Computed values

optB88-vdW//rev-vdW-DF2 run on MoCp(CO)2(NO) adsorbed on Mo(110) precovered with 11.4 H per nm², supercell area of 1.75 nm² (remark: the same calculation in rev-vdW-DF2 missed its lab check on clean surfaces; an adsorbed state may be short-lived; it may split as it lands) finished: adsorption energy difference from the bare surface (positive if weaker) = 0.84 eV